Simulation summary

Q³ α-cristobalite SiO$_2$(101) surface (4.9 SiOH nm⁻²), band of the Si-O stretch of OH bonded to Ru and Si (mixed with the bend of CH bonded to two C and Ru; one mode per cell) at the reacting site after the step O-H* + RuCp2 → O-Ru(C5H5)* + CpH, 1.6 nm² surface cell / rev-vdW-DF2 (remark: the product may have lower forms) / mean length of the stretching bonds: 1.675 Å